DFT results

DFT-PBE gives GdYIn₂O₆ [Cm, No. 8] a mean distance from Gd to its 6 nearest neighbours of 2.349 Å and a mean distance from Y to its 6 nearest neighbours of 2.323 Å.